NiPt2 (I4/mmm)
functional: DFT (r2SCAN)
volume: 13.9 Å³/atom

Cd2HgSe2Te (Cm)
functional: EV93
hole mass (harmonic mean over directions): 0.180 m_e

ordered K0.5Rb0.5O (Imm2)
functional: DFT (r2SCAN)
remark: without LO-TO splitting
highest zone-center phonon: 837 cm-1

ordered CdS0.75Se0.125Te0.125 (R3m), +1% strain applied along the [0001] axis
functional: r2SCAN50
computed smallest direct gap: 2.749 eV
energy relative to the unstrained cell: 0.626 meV/atom
uniaxial stress, positive in tension: 0.757 GPa

Mg3S4Se2Zn3 (P4mm)
functional: evGW0@r2SCAN
computed smallest direct gap: 2.143 eV

Pb2ZrTiO6 (Cm)
functional: DFT (LDA)
volume: 13.2 Å³/atom

Mg2Zn3Se3Te2 (R3m)
functional: MACE-MPA-0+D3(BJ) (machine-learned potential)
formation energy: -0.72 eV/atom

Cu3In (I4/mmm)
functional: DFT (r2SCAN)
formation energy: 0.01 eV/atom